Simulation summary

We ran r2SCAN+rVV10 on C7H11Cl4N2Sb (C2/c) and found that its calculated direct band gap is 3.37 eV and its calculated Eg (with SOC) is 3.35 eV.

We ran hybrid DFT (HSE06) on Ba2 S5 W1 (I4mm) and found that its calculated direct band gap is 1.50 eV, its calculated Eg (with SOC) is 1.20 eV and its calculated lowest direct bandgap including spin-orbit interaction is 1.51 eV.

We ran hybrid DFT (HSE06) on Cl8 Ga1 K1 Pu2 (P2/m) and found that its calculated direct band gap is 2.88 eV.

We ran hybrid DFT (HSE06) on Ir1 O6 Sr2 Ta1 (Fm-3m) and found that its calculated direct band gap is 3.49 eV, its calculated Eg (with SOC) is 3.32 eV and its calculated lowest direct bandgap including spin-orbit interaction is 3.38 eV.

We ran hybrid DFT (HSE06) on As2 Ba1 Ca1 Li2 (P-3m1) and found that its calculated direct band gap is 1.59 eV and its calculated Eg (with SOC) is 1.18 eV.

When Mn3 N2 (R-3c) is calculated with hybrid DFT (HSE06), the calculated direct band gap is 0.30 eV.

We ran hybrid DFT (HSE06) on Fe3 Mg1 Ni2 O24 P6 Sb1 (P1) and found that its calculated direct band gap is 1.67 eV and its calculated Eg (with SOC) is 1.66 eV.

We ran hybrid DFT (HSE06) on C17H18O5 (C2) and found that its calculated direct band gap is 3.70 eV and its calculated Eg (with SOC) is 3.69 eV.

When Cl4 H2 Sc1 Y1 (P-6m2) is calculated with hybrid DFT (HSE06), the calculated direct band gap is 4.23 eV and the calculated Eg (with SOC) is 4.23 eV.

When KNa2CrBr6 (R3) is calculated with hybrid DFT (HSE06), the calculated direct band gap is 3.29 eV.

We ran hybrid DFT (HSE06) on F9 K3 Pd1 Zn2 (P-3m1) and found that its calculated direct band gap is 3.84 eV.

When C7H3O2N2Cl (P-1) is calculated with r2SCAN+rVV10, the calculated direct band gap is 2.87 eV.

We ran hybrid DFT (HSE06) on As2 In1 Li1 O7 (C2) and found that its calculated direct band gap is 4.89 eV and its calculated Eg (with SOC) is 4.77 eV.

We ran DFT (r2SCAN) on Ag1 Li1 O4 Sr2 (P4/mmm) and found that its calculated direct band gap is 1.09 eV.

We ran hybrid DFT (HSE06) on YbV4O8 (P21/c) and found that its calculated direct band gap is 1.43 eV.

We ran hybrid DFT (HSE06) on Ag3 Cl8 Ru1 (R-3m) and found that its calculated direct band gap is 0.16 eV.

When Cs2 F6 Mn1 Zn1 (Fm-3m) is calculated with hybrid DFT (HSE06), the calculated direct band gap is 5.26 eV.

When Br6 Ge1 K2 Zn1 (R3) is calculated with r2SCAN+rVV10, the calculated direct band gap is 3.04 eV.

We ran DFT (r2SCAN) on Ba3 O9 Ru2 Zn1 (P-3m1) and found that its calculated direct band gap is 1.33 eV.

We ran hybrid DFT (HSE06) on C14H10O2 (P-1) and found that its calculated direct band gap is 3.33 eV and its calculated Eg (with SOC) is 3.33 eV.

When Cu1 F8 H2 Rb1 (C2/m) is calculated with hybrid DFT (HSE06), the calculated direct band gap is 2.66 eV and the calculated Eg (with SOC) is 2.64 eV.

When Ag2Zn2Mo3O12 (P1) is calculated with hybrid DFT (HSE06), the calculated direct band gap is 3.64 eV and the calculated Eg (with SOC) is 3.54 eV.

When B1 La1 Se3 (Pna21) is calculated with hybrid DFT (HSE06), the calculated direct band gap is 2.86 eV and the calculated Eg (with SOC) is 2.74 eV.

When Li5 Nb1 O5 (C2/m) is calculated with hybrid DFT (HSE06), the calculated direct band gap is 4.77 eV and the calculated Eg (with SOC) is 4.63 eV.